First-principles data

crystal; space group; method; result
Hf2 In1 Ru3; P4/mmm; DFT (r2SCAN); "mean Bader basin volume (Hf) 12.6 Å³; mean Bader basin volume (Ru) 19.8 Å³; mean Bader basin volume (In) 15.7 Å³"
Ag1 Cr1 Hf1 Se4; Imma; DFT (r2SCAN); "mean Bader basin volume (Ag) 23.0 Å³; mean Bader basin volume (Cr) 11.2 Å³; mean Bader basin volume (Hf) 13.4 Å³; mean Bader basin volume (Se) 29.4 Å³"
tetragonal bismuth chloride oxide; -; r²SCAN+rVV10; "mean Bader basin volume (Bi) 18.0 Å³; mean Bader basin volume (O) 11.8 Å³; mean Bader basin volume (Cl) 26.0 Å³"
Ba1 Cu6 Se1 Te6; P2; DFT (r2SCAN); "mean Bader basin volume (Ba) 27.4 Å³; mean Bader basin volume (Cu) 14.8 Å³; mean Bader basin volume (Te) 33.5 Å³; mean Bader basin volume (Se) 23.4 Å³"